Simulation summary

[DFT-HSE06] Y₂HfN₃ [I4/mmm]: energy of formation = -1.81 eV/atom
[DFT-HSE06] Y₂In₂GaN₅ [R3̄m], -2.25% biaxial strain in the (10-10) plane, other dimensions held: theoretical smallest direct gap = 2.795 eV, energy relative to the unstrained cell = 18.62 meV/atom, mean in-plane stress, positive in tension = -11.11 GPa
[mBEEF] BiNbO4 [I41/a] (remark: doubtful: it includes the strain energy of another functional's geometry): energy of formation = -2.30 eV/atom
[TASK] ordered Hg₀.₂₅Zn₀.₇₅Se [R3m], on the lattice of HgZn3S4: theoretical smallest direct gap = 1.745 eV
[DFT-HSE06] SrO₃ [Aea2], at 10 GPa: theoretical smallest direct gap = 4.674 eV
[DFT-HSE06] InLaPt2Al2 [P-3m1]: elastic constant C33 = 124.6 GPa, elastic constant C44 = 38.92 GPa, Poisson's ratio (Hill average) = 0.332, longitudinal speed of sound in a polycrystal = 4.119 km/s, transverse speed of sound in a polycrystal = 2.066 km/s, elastic Debye temperature = 253.4 K
[DFT-r2SCAN] YPd [Cmcm]: electron-phonon coupling constant λ = 0.290, electrons' mean free path at 300 K = 8.623 nm
[DFT-PBEsol] BeGeN₂ [I4̄2d]: elastic constant C13 = 140.1 GPa, elastic constant C33 = 343.7 GPa, elastic constant C44 = 196.6 GPa, Poisson's ratio (Hill average) = 0.210, longitudinal speed of sound in a polycrystal = 8.951 km/s, transverse speed of sound in a polycrystal = 5.422 km/s